| crystal | space group | system | theory | result |
|---|---|---|---|---|
| HfZr2GeO8 | Cmmm | - | hybrid DFT (HSE06) | calculated band gap 4.00 eV |
| NiAuAl4 | P3m1 | - | DFT-LDA | calculated band gap 0.00 eV |
| SrMg4Ge3 | P4/mmm | - | hybrid DFT (HSE06) | N(E) within ~0.2 eV of EF 0.080 states/eV per atom |
| FeCo3Ni3 | P6_3/m | (0001) plane strained biaxially by -2.4% | hybrid DFT (HSE06) | calculated band gap 0.00 eV |